| Crystal | System | Theory | Remark | Result |
|---|---|---|---|---|
| m-hafnia | interstitial nitrogen atom, in the q = +3 charge state | r2SCAN | such values missed their lab check | initial-state O 1s BE shift vs. pristine bulk (one atom, 4.4 Å from defect center) 0.98 eV |
| [WO3(C6H4O2)(H2O)]2- in aqueous media | distorted octahedral, singlet, ligand bound by 2 phenolic O; ligand, in any protonation state: catecholate | B3LYP-D4/C-PCM with no outer waters | - | O–H bond length for the most positively charged H 0.971 Å; vibrational ZPE 313.1 kJ/mol; number of atoms coordinated to W 6 |
| interstitially incorporated La in amorphous InGaZnO4 | q = +3 e, Fermi level in mid-gap, arithmetic mean over the global-minimum sites of the cells | r²SCAN+rVV10 on r²SCAN geometries | not checked against measurements; a learned potential made the glass | solution energy with respect to elemental bulk La -8.48 eV; solution energy relative to an isolated La atom -12.70 eV |
| the reaction CoH* → Co* + H* on Co/Si-terminated CoSi(100) | - | harmonic transition-state theory on rev-vdW-DF2 | this method missed its lab check on barriers | base-10 logarithm of the forward reaction rate constant in s⁻¹ at 200 °C 8.7; base-10 logarithm of the forward reaction rate constant in s⁻¹ at 300 °C 9.5; base-10 logarithm of the forward reaction rate constant in s⁻¹ at 400 °C 10.2 |
| the first intermediate in the aqueous cleavage of the Si-N bond of Si(NH2)(OH)2-NH2 (a cluster model of silicon nitride) by H3PO4 | 3 further explicit waters, etchant at 1 mol/L, associative path; at this point: adduct | ωB97M-V/SMD//B3LYP-D4 | - | Si-N Wiberg bond order (bond to the leaving group) 0.43; net atomic charge of the silicon centre from intrinsic atomic orbitals 1.81 e; IAO charge on the leaving N -0.77 e |
| Cr + Co system (two neutral atoms in free space) | zero of energy at infinitely separated atoms, lowest electronic state obtained | scalar-relativistic ωB97M-V | not checked against measurements | pair potential V(r) at r = 0.5 Å 1092.9 eV; pair potential V(r) at r = 0.6 Å 552.6 eV; pair potential V(r) at r = 0.7 Å 298.3 eV; pair potential V(r) at r = 0.8 Å 170.4 eV; pair potential V(r) at r = 0.9 Å 99.27 eV; pair potential V(r) at r = 1 Å 57.60 eV |
| Si(110), with one H on each top Si atom | band of the antisymmetric Mo-O stretch of O bonded to Mo (one mode per cell) at the reacting site after the step Si-H* + MoO2Cl2 → Si-MoO2Cl* + HCl, 1.3 nm² cell | rev-vdW-DF2 | the product may have lower forms | harmonic frequency ω 948 cm⁻¹ |
| substitutional fluorine impurity (F_O) in an amorphous oxide of Ga and Zn in the atomic ratio 1:2 | original O-site coordination: 1 Ga + 2 Zn at 1.82, 1.92 and 1.99 Å, respectively | DD-PBE0 | a learned potential made the glass; not checked against measurements; one site in one model; includes a lasting rearrangement of the glass | (+1/-1) level's depth below the conduction band minimum -0.17 eV |
| corundum (aluminum oxide) | tungsten at the aluminum position, μi = μi(pure element) for every species | rev-vdW-DF2 with HSE06 band edges | not checked against measurements | formation energy (EF = Eg/2) 6.79 eV; q minimizing the formation energy E_f(q) at EF = Eg/2 above the VBM 1 e |
| α-cristobalite SiO2(101) with a single-silanol density of 4.9 nm⁻² | band of the Hf-N stretch of N bonded to two C and Hf (mixed with the rock of CH3 bonded to C; skeletal bend at N bonded to two C and Hf; the highest in wavenumber of 3 such; one mode per cell) at the reacting site after the step O-H* + Hf(NEtMe)4 → O-Hf(NEtMe)3* + HNEtMe, 1.6 nm² surface cell | rev-vdW-DF2 | the product may have lower forms | d_avg of the bonds involved in the stretching mode 2.029 Å |
| pristine Ru(0001) surface | reaction Br* + H* → HBr (ligand's removal by adsorbed hydrogen; following HBr → Br* + H*), 1.01 nm² supercell | transition-state theory on r²SCAN+rVV10 | not checked against measurements; the products lie above the transition state | lg(k/s⁻¹) at 100 °C -18.4; lg(k/s⁻¹) at 200 °C -11.4; lg(k/s⁻¹) at 300 °C -6.9; lg(k/s⁻¹) at 400 °C -3.7 |
| amorphous In-Ga-Zn-O (In:Ga:Zn = 5:1:6) | O atom (neighbours Zn at 2.12 Å (which has 4 O), In at 2.13 Å (5 O), In at 2.16 Å (5 O), Zn at 2.17 Å (5 O); 2.27 Å from the defect) at an O vacancy (charge +2; the missing O was bonded to 1 In and 3 Zn; nearest metals Zn at 2.0 Å, In at 2.3 Å, Zn at 2.4 Å, Zn at 2.5 Å and In at 3.6 Å), broadening = 1 eV, energy calibrated to expt. ZnO peak | r²SCAN with a full core hole | not checked against measurements; a learned potential made the glass | O K-edge absorption intensity at the top of peak 1 of 5 (as a cross section) 0.89 Mb; maximum cross-section σ_max of O K-edge absorption peak 2 of 5 0.79 Mb; absolute height of the 3rd of 5 oxygen K-edge absorption peaks 0.62 Mb; absolute height of the 4th of 5 oxygen K-edge XAS peaks 0.40 Mb; absolute height of the 5th of 5 oxygen K-edge XAS peaks 0.38 Mb |